- monoclinic HfO2, tantalum at the hafnium position neighboring calcium at the hafnium position, charge -2, spin 1/2, about C1 symmetry, nucleus: Hf with 7 O at 2.05 to 2.24 Å, 3.41 Å from the atom with the most spin: r2SCAN on HSE06 geometries (remark: hardly checked against measurements for such a metal; the isotropic part lacks core polarization) isotropic ¹⁷⁷Hf hyperfine coupling a 18.4 MHz, axial ¹⁷⁷Hf hyperfine coupling b (A∥ = a + 2b) -0.25 MHz